Computed values

crystal & space group & theory & formation energy per atom [eV per atom] & measured \\
\hline
Sr2Bi2O5 & Pnma & HSE06+D3 & -2.04 & - \\
potassium wolframate & C2/m & PBE+U & -2.30 & formation enthalpy -2.339 eV/atom (monoclinic) \\
Th$_{3}$Si$_{2}$ & P4/mbm & PET-MAD (a learned potential that was trained on r2SCAN), at its own relaxed structure and not DFT's & -0.68 & formation enthalpy -0.5906 eV/atom (tetragonal, 298 K) \\
Lu$_{5}$In$_{3}$ & P6$_{3}$/mcm & LAK & -0.39 & - \\